Task: estimate the HSE06 ΔSCF on r2SCAN+rVV10 geometries result for a surface Ga atom (bonded to 5 O; 1.7 Å below the adsorbate-free surface's top heavy atom) beside reacted SiHMe3 (split into C3H9Si (on O) and H (on Ga)) on bare (010)-oriented β-Ga2O3 surface (adsorption density 0.73 nm⁻²) (remark: its lab check passed, but had no case like this; the surface is metastable, as it has a lower form; its calibration, in a metal, may not carry over; other products may be lower).
Answer: Ga 2p3/2 BE (vs. E_vac of the adsorbate-free surface, one-point calibration to experiment) 1123.27 eV

Q: What does HSE06 on r2SCAN+rVV10 geometries give for HfO2:Tb (6.25 cat%) in the monoclinic P21/c phase with compensating V_O on 1.56% of sites (fully relaxed, single Hf30Tb2O63 SQS) (remark: not checked against measurements; 4f levels left out)?
A: The top of the occupied states relative to that of the polar Pca2_1 phase, anion-aligned is 0.05 eV and the CBM position referenced to the CBM of the polar Pca21 phase, using anion alignment is 0.55 eV.

Task: estimate the r2SCAN molecular dynamics result for the recoil ejection of S from the surface of initially bare Mo(110), then modified (added S: 10.7 per nm²) (kick along the outward normal to the S atom, which has 3 S-Mo bonds to the surface and is outermost, 0.84 nm² cell at 0 K, one trajectory after a recoil of 5.605 eV).
Answer: potential energy change ΔV at 9.38 fs along the trajectory 1.26 eV, potential energy change ΔV at 21.23 fs along the trajectory 3.08 eV, potential energy change ΔV at 37.96 fs along the trajectory 4.31 eV, potential energy change ΔV at 57.39 fs along the trajectory 4.81 eV and potential energy change ΔV at 87.11 fs along the trajectory 4.96 eV

Q: What does HSE06 on r2SCAN geometries give for aluminum replacing germanium at the Shockley partial of 90° character in Ge in Fd-3m, #227 (Burgers vector 1/6⟨112⟩, line along ⟨110⟩, glide plane (111), core structure: glide set, with the single-period reconstruction, one defect per 16.1 Å of line) (remark: the same calculation in r2SCAN missed its lab check in Si; an electronic state is unsure)?
A: The dislocation binding energy for a Fermi level 0.04 eV above the valence band maximum, positive if attractive is 0.32 eV and the dislocation binding energy for a Fermi level 0.61 eV above the valence band maximum, positive if attractive is 0.32 eV.

Task: estimate the HSE06 result for a Li-on-Hf substitution (LiHf) in HfO2 in Pca2_1, #29 (Δμi = 0 for all elements, relative to the elemental phases) (remark: a hybrid suits this metal reservoir poorly; not checked against measurements).
Answer: E_f(q = +3, EF = E_VBM) 8.45 eV

Q: What does DD-r2SCAN give for the Ge-C pair (GeSi–CSi) in alpha-quartz SiO2 in P3_221, #154 (net spin moment: 1 μB for charge +1, 0 μB for charge 0) (remark: one vibration describes it poorly; such values missed their lab check)?
A: The Huang–Rhys factor S for relaxation in charge state +1 from the geometry of charge state 0 is 79, the effective vibrational quantum ħΩ at charge +1 along the generalized coordinate Q between charge states +1 and 0 is 28 meV, the Huang–Rhys factor S for relaxation in charge state 0 from the geometry of charge state +1 is 43, the effective vibrational quantum ħΩ at charge 0 along the generalized coordinate Q between charge states +1 and 0 is 70 meV and the FWHM at 0 K of the luminescence from electron capture by a centre of charge +1 is 0.54 eV.

Task: estimate the DD-PBE0 on HSE06 geometries result for the Mn-Ge pair (MnGa–GeGa) in GaN (charge +1, spin 2, about C1 symmetry, nucleus: Ge with 4 N at 1.85 to 1.89 Å, part of the defect, 3.24 Å from the atom with the most spin) (remark: the isotropic part lacks core polarization).
Answer: isotropic ⁷³Ge hyperfine constant -2.02 MHz and uniaxial part (A∥ − A_iso)/2 of the Ge-73 hyperfine tensor -0.11 MHz

Task: estimate the HSE06 on r2SCAN geometries result for diamond (Fd-3m) with 0.781% of the C atoms replaced by Sb (1.4×10²¹ cm⁻³) (neutral dopants in a periodic supercell, undoped r2SCAN lattice parameters, without SOC) (remark: not checked against measurements).
Answer: conduction band edge shift ΔEc on doping (lowest split level) -0.259 eV, fraction of conduction-band-edge spectral weight in the lowest of the split levels 47 %, conduction band edge shift ΔEc on doping (second-lowest split level) -0.062 eV and spectral weight of the second-lowest level of the split conduction band edge 49 %

Task: estimate the RPBE//rev-vdW-DF2 result for the surface step Co(CH3N(CH3)CH2CHN(CH3)CH3)Cl2* → CoCl2* + CH3N(CH3)CH2CHN(CH3)CH3* on the Co(0001) surface.
Answer: transition-state energy relative to the adsorbed reactant 0.07 eV

Q: What does r2SCAN+rVV10 give for the band of the antisymmetric N-C stretch of CH3 bonded to N (mixed with the rock of CH3 bonded to N; the lower in wavenumber of 2 such; one mode per cell) at the reacting site after the step SiMe3(NMe2) → SiMe3* + NMe2* on W(110) with no preadsorbed species (A_cell = 1.1 nm²) (remark: not checked against measurements; the product may have lower forms)?
A: The infrared intensity per cell for polarization perpendicular to the surface is 0.0 km/mol.

Q: What does r2SCAN-D4//ωB97X-D3(BJ) give for the gas-phase abstraction reaction between Co(acac)2 and OH producing Co(CH3C(O)CHC(CH2)O)(acac) plus H2O (acac: acetylacetonate) (remark: the same calculation in ωB97M-V missed its lab check on activation energies)?
A: The activation enthalpy at 298 K (from separated reactants, quintet path) is -33.6 kJ/mol.

Task: estimate the r2SCAN-D4//ωB97X-D3(BJ) result for the gas-phase ligand-exchange reaction ScBr3 + Al(C2H5)3 → Sc(C2H5)Br2 + Al(C2H5)2Br (remark: not checked against measurements).
Answer: enthalpy change from reactants to products at 298 K 17.8 kJ mol⁻¹